Computed values

formula, functional, remark, result
one Cd atom on free-standing graphene with a divacancy rebuilt as three pentagons and three heptagons, r2SCAN+rVV10, not checked against measurements, barrier to pass through the sheet from where it lands 6.93 eV
single Zr atom on freestanding 1T-TiS2 monolayer with two S vacancies at nearest sites on opposite faces, rev-vdW-DF2 on r2SCAN+rVV10 geometries, not checked against measurements; the empty opening is metastable; a trap on the path costs more to leave, barrier to pass through the sheet from where it lands 0.68 eV
single Zr atom on freestanding 1T-PtSe2 monolayer with two Se vacancies at nearest sites on opposite faces, rev-vdW-DF2 on r2SCAN+rVV10 geometries, not checked against measurements; may not be converged; assumes that the spin changes freely; leaving the opening costs more, barrier to pass through the sheet from where it lands 0.78 eV
one In atom adsorbed on 4% biaxially tensile-strained free-standing pristine monolayer 1H-MoS2, HSE06+rVV10 on r2SCAN+rVV10 geometries, not checked against measurements, barrier to pass through the sheet from where it lands 4.11 eV
one Pt atom adsorbed on 2% biaxially tensile-strained free-standing pristine monolayer 1H-WSe2, rev-vdW-DF2 on r2SCAN+rVV10 geometries, not checked against measurements; the top is a crossing of two electronic states, barrier to pass through the sheet from where it lands 1.81 eV
Cs adatom on suspended single-layer 1H-MoS2 with a single Re_Mo substitution, RPBE on r2SCAN+rVV10 geometries, not checked against measurements; assumes that the spin changes freely, barrier to pass through the sheet from where it lands 13.59 eV; barrier to pass through the sheet from its deepest site 13.63 eV
Pb adatom on a free-standing 1T-TiS2 monolayer containing a single top-layer S vacancy, rev-vdW-DF2 on r2SCAN+rVV10 geometries, not checked against measurements; assumes that the spin changes freely, barrier to pass through the sheet from where it lands (from above) 3.59 eV; barrier to pass through the sheet from where it lands (from below) 3.40 eV
lone rhenium atom on a free-standing one-layer 1H-MoSe2 membrane with one missing Se atom in the top face, rev-vdW-DF2 on r2SCAN+rVV10 geometries, "not checked against measurements; the top is a crossing of two electronic states; from below, a trap on the path costs more to leave; assumes that the spin changes freely; this method shows no barrier at that structure", barrier to pass through the sheet from where it lands (from below) -0.36 eV
one O atom on free-standing graphene with a Stone-Wales defect, r2SCAN+rVV10, "r2SCAN+rVV10 missed the one such barrier measured; bonds of the sheet break open; only between two bound sites, not for getting free", barrier to pass through the sheet from where it lands 2.25 eV
one Se atom on free-standing graphene with a 21.8° tilt boundary of pentagons and heptagons, r2SCAN+rVV10, r2SCAN+rVV10 missed the one such barrier measured; bonds of the sheet break open; the atom probably desorbs more easily than it passes, barrier to pass through the sheet from where it lands 6.96 eV
lone titanium atom on a free-standing one-layer 1H-MoTe2 membrane with one missing Te atom in the top face, r2SCAN+rVV10, "not checked against measurements; from below, a trap on the path costs more to leave; leaving the opening costs more", barrier to pass through the sheet from where it lands (from above) 3.29 eV; barrier to pass through the sheet from where it lands (from below) 0.13 eV
Mg adatom on free-standing O-doped 1H-MoSe2 monolayer (one upper-face Se replaced by O), HSE06+rVV10 on r2SCAN+rVV10 geometries, not checked against measurements, barrier to pass through the sheet from where it lands (from above) 3.65 eV; barrier to pass through the sheet from where it lands (from below) 2.91 eV
system of one C atom and a single unsupported 1H-WS2 sheet without defects, HSE06-D3(BJ) on r2SCAN+rVV10 geometries, "r2SCAN+rVV10 missed the one such barrier measured; a trap on the path costs more to leave; the top is a crossing of two spin states, not a saddle; partly strain, at r2SCAN+rVV10's lattice constant", barrier to pass through the sheet from where it lands 1.02 eV
system of one S atom and a single unsupported 1H-MoS2 sheet without defects, HSE06-D3(BJ) on r2SCAN+rVV10 geometries, "r2SCAN+rVV10 missed the one such barrier measured; bonds of the sheet break open; the guest pulls one of the sheet's atoms from its place; the atom probably desorbs more easily than it passes; changing places with one of the sheet's atoms may be far easier; partly strain, at r2SCAN+rVV10's lattice constant", barrier to pass through the sheet from where it lands 5.62 eV
"one In atom on free-standing pristine monolayer 1H-WSe2, at 4% biaxial tension", RPBE on r2SCAN+rVV10 geometries, not checked against measurements, barrier to pass through the sheet from where it lands 4.09 eV
V adatom on free-standing O-doped 1H-MoTe2 monolayer (one upper-face Te replaced by O), r2SCAN+rVV10, "not checked against measurements; a trap on the path costs more to leave; from below, a trap on the path costs more to leave", barrier to pass through the sheet from where it lands (from above) 1.53 eV; barrier to pass through the sheet from where it lands (from below) 0.71 eV
"one Re atom on free-standing monolayer 1T-ZrS2 with two S vacancies, one in each face and as close as they can be", HSE06+rVV10 on r2SCAN+rVV10 geometries, not checked against measurements; the empty opening is metastable, barrier to pass through the sheet from where it lands 1.48 eV
single rhenium atom on free-standing monolayer 1H-MoS2 with O in place of both S atoms of one column, r2SCAN+rVV10, not checked against measurements; a trap on the path costs more to leave, barrier to pass through the sheet from where it lands 1.81 eV
single In adatom on free-standing pristine graphene under 6% biaxial tensile strain, RPBE on r2SCAN+rVV10 geometries, not checked against measurements, barrier to pass through the sheet from where it lands 9.41 eV
single Br atom on freestanding graphene with a pore formed by removing one C₆ ring and replacing the 6 edge atoms with N, RPBE-D3(0) on r2SCAN+rVV10 geometries, "r2SCAN+rVV10 missed the one such barrier measured; partly strain, at r2SCAN+rVV10's lattice constant", barrier to pass through the sheet from where it lands 0.58 eV; energy relative to the free atom (at the transition state for passing through) 0.09 eV; energy relative to ½ Br2 (at the transition state for passing through) 1.21 eV; energy relative to an adatom on the pristine sheet (at the transition state for passing through) 0.89 eV
one H atom on free-standing monolayer h-BN with a four-atom hole (one N and its three neighbours), r2SCAN+rVV10, "r2SCAN+rVV10 missed the one such barrier measured; the atom falls into the opening, which then holds it; a hop in from further out wasn't calculated; leaving the opening costs more", barrier to pass through the sheet from where it lands 0.00 eV
individual Sc atom on a free-standing 1H-MoTe2 membrane with a single-atom Mo vacancy, HSE06+rVV10 on r2SCAN+rVV10 geometries, not checked against measurements; a trap on the path costs more to leave; leaving the opening costs more, barrier to pass through the sheet from where it lands 0.01 eV
individual K atom on a free-standing 1H-MoTe2 membrane with a single-atom Mo vacancy, rev-vdW-DF2 on r2SCAN+rVV10 geometries, not checked against measurements; assumes that the spin changes freely, barrier to pass through the sheet from where it lands 2.61 eV
system of one Br atom and a single unsupported 1H-WSe2 sheet without defects, HSE06-D3(BJ) on r2SCAN+rVV10 geometries, "r2SCAN+rVV10 missed the one such barrier measured; bonds of the sheet break open; new bonds form within the sheet; the atom probably desorbs more easily than it passes; partly strain, at r2SCAN+rVV10's lattice constant", barrier to pass through the sheet from where it lands 7.41 eV
Zn adatom on free-standing O-doped 1H-MoTe2 monolayer (one upper-face Te replaced by O), RPBE on r2SCAN+rVV10 geometries, not checked against measurements; assumes that the spin changes freely, barrier to pass through the sheet from where it lands (from above) 2.64 eV; barrier to pass through the sheet from where it lands (from below) 2.66 eV
Cd adatom on a free-standing 1T-TiS2 monolayer containing a single top-layer S vacancy, RPBE on r2SCAN+rVV10 geometries, not checked against measurements, barrier to pass through the sheet from where it lands (from above) 2.25 eV; barrier to pass through the sheet from where it lands (from below) 1.71 eV
Ca adatom on a free-standing 1T-PtS2 monolayer containing a single top-layer S vacancy, HSE06+rVV10 on r2SCAN+rVV10 geometries, not checked against measurements; assumes that the spin changes freely, barrier to pass through the sheet from where it lands (from above) 2.76 eV; barrier to pass through the sheet from where it lands (from below) 3.03 eV
"one V atom on suspended single-layer 1H-MoSe2 with two adjacent Se2 double vacancies, each an empty column", r2SCAN+rVV10, not checked against measurements; leaving the opening costs more, barrier to pass through the sheet from where it lands 0.74 eV; barrier to pass through the sheet from its deepest site 0.85 eV